First-principles data

According to r²SCAN, La2Pt6ZnB in R-3m has a mean interband ε2 from 800 to 2500 nm of 28.

According to r²SCAN, BaPt3GeP in No. 63 has a mean interband ε2 from 800 to 2500 nm of 14.

According to r²SCAN, La3Ru2Ga4 in No. 12 has a mean interband ε2 from 800 to 2500 nm of 39.

At the r2SCAN+rVV10 level, SrLa4P5 in No. 71 shows a mean interband ε2 from 800 to 2500 nm of 6.4.

At the r²SCAN level, CaScPt2Zn in No. 119 shows a mean interband ε2 from 800 to 2500 nm of 25.

At the r²SCAN level, YRhB4 in No. 139 shows a mean interband ε2 from 800 to 2500 nm of 21.

According to r²SCAN, FeB-type YPt has a mean interband ε2 from 800 to 2500 nm of 32.

According to r²SCAN, Y6In2CO in No. 225 has a mean interband ε2 from 800 to 2500 nm of 9.2.

According to r²SCAN, Sc2Cu2Ge3 in No. 63 has a mean interband ε2 from 800 to 2500 nm of 27.

According to r²SCAN, YSc2Au6 in No. 12 has a mean interband ε2 from 800 to 2500 nm of 32.

According to r²SCAN, Ba5Pd6 in No. 65 has a mean interband ε2 from 800 to 2500 nm of 23.

At the r²SCAN level, CuAg2 in No. 139 shows a mean interband ε2 from 800 to 2500 nm of 3.9.

At the r²SCAN level, Pt2Cu5 in C2/m shows a mean interband ε2 from 800 to 2500 nm of 37.

According to r²SCAN, Hf6Zn5Ga in Immm has a mean interband ε2 from 800 to 2500 nm of 25.

According to r²SCAN, Ho2Ti3Si4 in No. 92 has a mean interband ε2 from 800 to 2500 nm of 31.

At the r²SCAN level, ScIr4CuGa2 in No. 123 shows a mean interband ε2 from 800 to 2500 nm of 19.

At the r²SCAN level, Cr2MnRu in P4mm shows a mean interband ε2 from 800 to 2500 nm of 35.

According to r²SCAN, BaPt4Au8 in I4/mmm has a mean interband ε2 from 800 to 2500 nm of 38.

According to r²SCAN, Pt3ZnB in No. 166 has a mean interband ε2 from 800 to 2500 nm of 41.

According to r²SCAN, MnCoSi2 in No. 123 has a mean interband ε2 from 800 to 2500 nm of 17.

At the r²SCAN level, Ba2Pt6GeAs in No. 166 shows a mean interband ε2 from 800 to 2500 nm of 26.

At the r²SCAN level, Ta2PtAl in No. 99 shows a mean interband ε2 from 800 to 2500 nm of 42.

At the r²SCAN level, ThPd6Pb in P4/mmm shows a mean interband ε2 from 800 to 2500 nm of 25.

At the r²SCAN level, SrMgAgGe2 in No. 119 shows a mean interband ε2 from 800 to 2500 nm of 9.5.